* LaYS₂ (lanthanum yttrium sulfide) (R3m): hybrid DFT (HSE06) electronic density of states near the Fermi level (within about 0.2 eV) 0.181 states/eV per atom, mean Fermi speed 4.189 10⁵ m/s